Formula, Space group, Theory, Mass density [g/cm^3], Average nearest-neighbour interatomic distance [Å], a-axis lattice constant [Å], Unit-cell edge length b [Å], Lattice constant c [Å], β (conventional cell) [degrees]
WC2SiO8, Pm, DFT (r2SCAN), 4.758, 1.474, 5.238, 2.508, 9.727, 96.27